First-principles data

Calculations on Ta at an interstitial site in cubic calcium fluoride (atoms exchanged with reservoirs of the pure elements) with r2SCAN with HSE06 band edges (remark: a lower state may be missing; an unsure finite-size correction; not checked against measurements) yield an energy of defect formation with the Fermi level at the gap centre of 3.35 eV and a most stable charge state with the Fermi level at midgap of 3 e.

Calculations on a substitutional In atom in silicon-I (atoms exchanged with reservoirs of the pure elements) with DFT-HSE06 (remark: not checked against measurements) yield an energy of defect formation with the Fermi level at the gap centre of 1.50 eV, a most stable charge state with the Fermi level at midgap of -1 e, a charge-state 0 formation energy (E_F at the VB maximum) of 1.74 eV and a charge-state -1 formation energy (E_F at the VB maximum) of 2.07 eV.

Calculations on Nb on Ti's site in rutile TiO2 (P42/mnm) (with the pure elements as reservoirs) with DFT-HSE06 (remark: a hybrid suits this metal reservoir poorly; not checked against measurements) yield an energy of defect formation with the Fermi level at the gap centre of 0.11 eV, a most stable charge state with the Fermi level at midgap of 1 e, a charge-state +1 formation energy (E_F at the VB maximum) of -1.60 eV and a charge-state 0 formation energy (E_F at the VB maximum) of 1.55 eV.

Calculations on a substitutional Pb atom in diamond-cubic germanium (#227) (atoms exchanged with reservoirs of the pure elements) with r2SCAN with HSE06 band edges (remark: an unsure finite-size correction; not checked against measurements) yield an energy of defect formation with the Fermi level at the gap centre of 0.93 eV and a most stable charge state with the Fermi level at midgap of 0.00 e.

Calculations on Al substituting for Si in α-silicon nitride (6c site, 4 nitrogen neighbours, average distance 1.73 Å, chemical potentials fixed at the pure-element values) with r2SCAN with HSE06 band edges (remark: not checked against measurements) yield an energy of defect formation with the Fermi level at the gap centre of -0.57 eV and a most stable charge state with the Fermi level at midgap of -1 e.

With DFT-HSE06, we obtain for As at an interstitial site in rhombohedral antimony tritelluride (#166) (atoms exchanged with reservoirs of the pure elements) (remark: an unsure finite-size correction; a lower state may be missing; not checked against measurements) an energy of defect formation with the Fermi level at the gap centre of 1.68 eV, a most stable charge state with the Fermi level at midgap of -1 e and a charge-state -1 formation energy (E_F at the VB maximum) of 1.89 eV.

With r2SCAN with HSE06 band edges, we obtain for Ni at an interstitial site in cubic boron arsenide (#216) (atoms exchanged with reservoirs of the pure elements) (remark: a lower state may be missing; not checked against measurements) an energy of defect formation with the Fermi level at the gap centre of 2.67 eV and a most stable charge state with the Fermi level at midgap of 0.00 e.

With rev-vdW-DF2 with HSE06 band edges, we obtain for Er substituting for Cu in dicopper oxide (#224) (atoms exchanged with reservoirs of the pure elements) (remark: not converged with the cell's size; the guest's 4f shell is frozen; not checked against measurements) an energy of defect formation with the Fermi level at the gap centre of -2.86 eV and a most stable charge state with the Fermi level at midgap of 2 e.

With r2SCAN+rVV10 with HSE06 band edges, we obtain for interstitial Ti in 2H-WSe2 (P63/mmc) (with the pure elements as reservoirs) (remark: a lower state may be missing; not checked against measurements) an energy of defect formation with the Fermi level at the gap centre of 1.78 eV and a most stable charge state with the Fermi level at midgap of 2 e.

With r2SCAN with HSE06 band edges, we obtain for Ru on Hf's site in HfSiO4 (I41/amd) (with the pure elements as reservoirs) (remark: not checked against measurements) an energy of defect formation with the Fermi level at the gap centre of 10.48 eV and a most stable charge state with the Fermi level at midgap of -1 e.

With DFT-HSE06, we obtain for S substituting for N in wurtzite aluminum nitride (#186) (atoms exchanged with reservoirs of the pure elements) (remark: not checked against measurements) an energy of defect formation with the Fermi level at the gap centre of 2.15 eV, a most stable charge state with the Fermi level at midgap of 1 e, a charge-state +1 formation energy (E_F at the VB maximum) of -0.65 eV and a charge-state 0 formation energy (E_F at the VB maximum) of 4.66 eV.

Calculations on Ag substituting for Zn in indium gallium zinc oxide (#160) (atoms exchanged with reservoirs of the pure elements) with DFT-HSE06 (remark: not checked against measurements) yield an energy of defect formation with the Fermi level at the gap centre of 4.31 eV, a most stable charge state with the Fermi level at midgap of 0.00 e, a charge-state +2 formation energy (E_F at the VB maximum) of 3.29 eV, a charge-state +1 formation energy (E_F at the VB maximum) of 3.31 eV, a charge-state 0 formation energy (E_F at the VB maximum) of 4.31 eV and a charge-state -1 formation energy (E_F at the VB maximum) of 6.45 eV.

With rev-vdW-DF2 with HSE06 band edges, we obtain for Si substituting for Se in arsenic(III) selenide (#12) (4i Wyckoff site, 3 As neighbours, mean distance 2.64 Å, chemical potentials set to the elemental phases) (remark: not checked against measurements) an energy of defect formation with the Fermi level at the gap centre of 1.42 eV and a most stable charge state with the Fermi level at midgap of -2 e.

Calculations on Rh substituting for Sn in α-stannous oxide (#129) (atoms exchanged with reservoirs of the pure elements) with rev-vdW-DF2 with HSE06 band edges (remark: an unsure finite-size correction; not checked against measurements) yield an energy of defect formation with the Fermi level at the gap centre of 3.02 eV and a most stable charge state with the Fermi level at midgap of -1 e.

Calculations on Sb on Zr's site in ZrO2 (Pca21) (with the pure elements as reservoirs) with DFT-HSE06 (remark: a hybrid suits this metal reservoir poorly; not checked against measurements) yield an energy of defect formation with the Fermi level at the gap centre of 7.25 eV, a most stable charge state with the Fermi level at midgap of 1 e, a charge-state +1 formation energy (E_F at the VB maximum) of 4.49 eV and a charge-state -1 formation energy (E_F at the VB maximum) of 10.95 eV.

Calculations on Cd substituting for Ge in ordered Ge0.25Si0.75 (#115) (ordered alloy, elemental reference states for all atomic chemical potentials) with DFT-HSE06 (remark: not checked against measurements) yield an energy of defect formation with the Fermi level at the gap centre of 2.71 eV, a most stable charge state with the Fermi level at midgap of -1 e, a charge-state 0 formation energy (E_F at the VB maximum) of 2.78 eV, a charge-state -1 formation energy (E_F at the VB maximum) of 3.17 eV and a charge-state -2 formation energy (E_F at the VB maximum) of 3.88 eV.